CaAsP2 in P-1
functional: DFT (r2SCAN)
formation energy per atom: -0.72 eV per atom